Computed values

Calculations on Y₄SiTe₃ [No. 65] with r2SCAN+rVV10 yield a resistivity–mean free path product along the worst axis of 26.6 ×10⁻¹⁶ Ω m². With r2SCAN meta-GGA, we obtain for YCu₉Si₂ [No. 141] a resistivity–mean free path product along the worst axis of 13.8 ×10⁻¹⁶ Ω m².